First-principles data

We ran B3LYP on rock-salt lead(II) selenide and found that its calculated band gap is 1.48 eV. In the lab, it shows a band gap of 0.28 eV (cubic). When ScInGaN3 [P3m1] is calculated with GGA-PBEsol, the static permittivity is 47.0. We ran r²SCAN on fluorite-type strontium fluoride ((110) in-plane biaxial strain of +1.5%) and found that its mean electron mass is 0.52 m_e. When VZn3 [Pm-3m] (at 4 GPa) is calculated with GGA-PBEsol, the elastic constant C44 is 108.3 GPa, the Poisson's ratio (Hill average) is 0.274, the longitudinal speed of sound in a polycrystal is 5.770 km/s, the transverse speed of sound in a polycrystal is 3.220 km/s and the elastic Debye temperature is 454.2 K.